LiNi<sub>2</sub>VO<sub>4</sub> in #2 / r2SCAN+U / calculated least direct gap 1.65 eV
LuOBr in R-3m / HSE06+D3 / calculated least direct gap 5.19 eV / density 7.81 g/cm³ / energy above competing phases -85 meV/atom
TlBa2TaO6 in I4/m / HSE / calculated least direct gap 3.99 eV
ordered Ba<sub>0.5</sub>Ca<sub>0.5</sub>HgO<sub>2</sub> in #166 / HSEsol / calculated least direct gap 4.04 eV / density 6.74 g/cm³ / energy above competing phases 53 meV/atom
tetragonal CsAuBr3 perovskite in I4/mmm / HSEsol / calculated least direct gap 1.24 eV / density 5.56 g/cm³ / energy above competing phases -34 meV/atom [measured: optical gap = 1.6 eV (distorted perovskite, optical reflectivity)]
KCrVO<sub>6</sub> in #2 / r2SCAN+rVV10 / calculated least direct gap 2.41 eV
CsPb<sub>2</sub>IBr<sub>4</sub> in #140 / HSE / calculated least direct gap 3.27 eV
Ra<sub>2</sub>HgWO<sub>6</sub> in #148 / r2SCANh / calculated least direct gap 3.99 eV / density 10.00 g/cm³ / energy above competing phases 34 meV/atom
LiMgF<sub>3</sub> in #44 / HSE / calculated least direct gap 9.55 eV
lithium orthothiostannate in #137 / r²SCAN / calculated least direct gap 3.26 eV [measured: Li4SnS4 (orthorhombic, Pnma): band gap = 3.54 eV]
ordered Rb<sub>0.5</sub>K<sub>0.5</sub>GeCl<sub>3</sub> in #7 / HSE / calculated least direct gap 3.47 eV
Cs2GaH3 in P-3m1 / HSEsol / calculated least direct gap 1.46 eV / density 3.67 g/cm³ / energy above competing phases 36 meV/atom
K<sub>2</sub>PdAs<sub>2</sub> in #63 / GGA-PBE / calculated least direct gap 0.64 eV
La2Bi2Ti3O12 in Fmm2 / r²SCAN / calculated least direct gap 2.71 eV
CsAgSm<sub>2</sub>Te<sub>4</sub> in #63, spin polarisation off / GGA-PBE (remark: 4f levels left out) / calculated least direct gap 1.03 eV
tungsten oxytrichloride in #136 / HSE / calculated least direct gap 1.00 eV